optB86b-vdW predicts that Hf$_{2}$ZrTaW$_{4}$Si$_{4}$ [#38] (remark: doubtful: it includes the strain energy of another functional's geometry) has an energy of formation of -0.39 eV per atom.

PBEsol+U gives Sr2UMgO6 [Fm-3m] a volume of 13.8 Å³ per atom.

DFT-PBEsol gives Fe$_{5}$Co$_{3}$NiPd [#8] ([010] axis strained uniaxially by -0.75%) a net moment of 1.98 μB per atom.

r2SCAN+D4+SOC gives HgCu$_{5}$ [#123] a volume of 12.8 Å³ per atom.